Task: estimate the hybrid DFT (HSE06) result for the B_Ga-Al_Ga associate in wurtzite GaN (charge +1, spin 1/2, about Cs symmetry, nucleus: Ga with 4 N at 1.93 to 1.95 Å, 1.94 Å from the atom with the most spin, mean of 2 alike) (remark: the isotropic part lacks core polarization).
Answer: ⁶⁹Ga isotropic hyperfine coupling -97.4 MHz and b(⁶⁹Ga) (axial hf term, A∥ = a + 2b) 0.65 MHz